Calculated properties

| Compound | Case | Method | Distance from the sheet's mid-plane [Å] | Bader charge of Cd [e] | Hirshfeld moment of Cd [μB] | Net spin moment [μB] | Shortest Cd-Pt distance [Å] | Deformation energy of the sheet [eV] |
|---|---|---|---|---|---|---|---|---|
| one Cd atom on free-standing monolayer 1T-PtSe2 with two Se vacancies, one in each face and as close as they can be | at the transition state for passing through | r2SCAN+rVV10 | 0.00 | 0.67 | 0.00 | 0.0 | 2.49 | 2.06 |